First-principles data

We ran r2SCAN on PdPtIn₂ [Fm3̄m] and found that its states at the Fermi level per eV per atom of its element (Pd 4d) is 0.21, its states at the Fermi level per eV per atom of its element (Pt 5d) is 0.23, its states at the Fermi level per eV per atom of its element (In 5s) is 0.078 and its states at the Fermi level per eV per atom of its element (In 5p) is 0.26. When Nb₁₃Ru₃ [Amm2] is calculated with r2SCAN, the states at the Fermi level per eV per atom of its element (Nb 4d) is 0.54 and the states at the Fermi level per eV per atom of its element (Ru 4d) is 0.43. We ran r2SCAN on AuSnP₂ [C2/m] and found that its states at the Fermi level per eV per atom of its element (Au 5d) is 0.098, its states at the Fermi level per eV per atom of its element (Sn 5s) is 0.072, its states at the Fermi level per eV per atom of its element (Sn 5p) is 0.47 and its states at the Fermi level per eV per atom of its element (P 3p) is 0.096. We ran r²SCAN+rVV10 on Pd3CrTe8 [C2/m] and found that its states at the Fermi level per eV per atom of its element (Pd 4d) is 0.19, its states at the Fermi level per eV per atom of its element (Cr 3d) is 0.19, its states at the Fermi level per eV per atom of its element (Te 5s) is 0.019 and its states at the Fermi level per eV per atom of its element (Te 5p) is 0.34. We ran r2SCAN on ZrZn₂Si [P4/mmm] and found that its states at the Fermi level per eV per atom of its element (Zr 4d) is 0.54, its states at the Fermi level per eV per atom of its element (Zn 3d) is 0.009 and its states at the Fermi level per eV per atom of its element (Si 3p) is 0.13. When Y₃Sc₇Ir₄ [C2/m] is calculated with r2SCAN, the states at the Fermi level per eV per atom of its element (Y 4d) is 1.35, the states at the Fermi level per eV per atom of its element (Sc 3d) is 1.15 and the states at the Fermi level per eV per atom of its element (Ir 5d) is 0.20. When Co2NiPt3 [Cmmm] is calculated with r2SCAN, the states at the Fermi level per eV per atom of its element (Co 3d) is 0.94, the states at the Fermi level per eV per atom of its element (Ni 3d) is 0.98 and the states at the Fermi level per eV per atom of its element (Pt 5d) is 0.36. When LaPd₂Zn₅ [Immm] is calculated with r2SCAN, the states at the Fermi level per eV per atom of its element (La 5d) is 0.93, the states at the Fermi level per eV per atom of its element (La 4f) is 0.11, the states at the Fermi level per eV per atom of its element (Pd 4d) is 0.15 and the states at the Fermi level per eV per atom of its element (Zn 3d) is 0.007. When La2Ir3ZnSb4 [P-4m2] is calculated with r2SCAN, the states at the Fermi level per eV per atom of its element (La 5d) is 0.58, the states at the Fermi level per eV per atom of its element (La 4f) is 0.12, the states at the Fermi level per eV per atom of its element (Ir 5d) is 0.41, the states at the Fermi level per eV per atom of its element (Zn 3d) is 0.010, the states at the Fermi level per eV per atom of its element (Sb 5s) is 0.046 and the states at the Fermi level per eV per atom of its element (Sb 5p) is 0.26. We ran r2SCAN on LaNi₂GaSn [P4/nmm] and found that its states at the Fermi level per eV per atom of its element (La 5d) is 0.96, its states at the Fermi level per eV per atom of its element (La 4f) is 0.093, its states at the Fermi level per eV per atom of its element (Ni 3d) is 0.77, its states at the Fermi level per eV per atom of its element (Ga 4s) is 0.032, its states at the Fermi level per eV per atom of its element (Ga 4p) is 0.65 and its states at the Fermi level per eV per atom of its element (Sn 5s) is 0.051. When La6SnSb2Te3 [C2/m] is calculated with r²SCAN+rVV10, the states at the Fermi level per eV per atom of its element (La 5d) is 0.55, the states at the Fermi level per eV per atom of its element (La 4f) is 0.088, the states at the Fermi level per eV per atom of its element (Sn 5s) is 0.002, the states at the Fermi level per eV per atom of its element (Sn 5p) is 0.14, the states at the Fermi level per eV per atom of its element (Sb 5s) is 0.002 and the states at the Fermi level per eV per atom of its element (Sb 5p) is 0.074. We ran r2SCAN on Hf2MoAl [P4/mmm] and found that its states at the Fermi level per eV per atom of its element (Hf 5d) is 0.52, its states at the Fermi level per eV per atom of its element (Mo 4d) is 0.57 and its states at the Fermi level per eV per atom of its element (Al 3p) is 0.36.